{"compound": "alpha-gallium(III) nitride", "system": "Cd–Si defect pair (Cd_Ga–Si_Ga), charge +1, spin 1/2, about C1 symmetry, nucleus: N with 3 Ga at 1.90 to 1.93 Å and 1 Cd at 2.13 Å, 3.53 Å from the atom with the most spin", "method": "r2SCAN on HSE06 geometries", "remark": "in a test radical the isotropic part was over 25% off the all-electron value", "a_iso(¹⁴N) [MHz]": 4.07, "axial part b of the ¹⁴N hyperfine interaction (A∥ = a_iso + 2b) [MHz]": 3.83}
{"compound": "wurtzite AlN", "space_group": "P63mc", "system": "Re on Al's site, charge -1, spin 5/2, about C3v symmetry, nucleus: N with 4 Al at 1.89 to 1.90 Å, 3.26 Å from the atom with the most spin", "method": "DD-PBE0 on HSE06 geometries", "a_iso(¹⁴N) [MHz]": 1.73, "axial part b of the ¹⁴N hyperfine interaction (A∥ = a_iso + 2b) [MHz]": 0.28, "e²Qq/h (¹⁴N) [MHz]": -0.11, "net unpaired spin inside the atomic Voronoi polyhedron [electrons]": 0.026}
{"compound": "h-boron nitride", "system": "substitutional Mg impurity at the B site, at the measured lattice, charge +1, spin 1, about C3v symmetry, nucleus: N with 2 B at 1.43 Å and 1 Mg at 1.99 Å, with the most spin, mean of 3 alike", "method": "PBEsol on HSE06 geometries", "a_iso(¹⁴N) [MHz]": 17.5, "axial part b of the ¹⁴N hyperfine interaction (A∥ = a_iso + 2b) [MHz]": 12.1, "e²Qq/h (¹⁴N) [MHz]": 2.42, "net unpaired spin inside the atomic Voronoi polyhedron [electrons]": 0.481}